Simulation summary

| crystal | space group | case | theory | mean distance to the nearest neighbour [Å] | distance between the film's outermost nuclei [Å] | shortest distance between two atoms [Å] |
|---|---|---|---|---|---|---|
| Cr3Se4 | C2/m, monoclinic | (001) facet, 11.2 Å thin film | GGA-PBEsol | 2.435 | 10.44 | 2.344 |
| zinc-blende AlAs | - | (110) facet, 6.1 Å thin film | GGA-PBE | 2.467 | 4.503 | 2.451 |